When the reactant-side complex along the gas-phase abstraction path from ReF₆ + CH₃ to ReF₅ + CH₃F (triplet electronic state) is calculated with ωB97X-D3(BJ), the Re–F distance (bond broken in the reaction) is 1.81 Å, the Mayer bond index of the Re-F bond that the reaction cleaves is 1.09, the C-F internuclear distance for the bond formed in going from reactants to products is 3.23 Å and the carbon-fluorine bond order from Mayer analysis for the bond that the reaction forms is 0.00.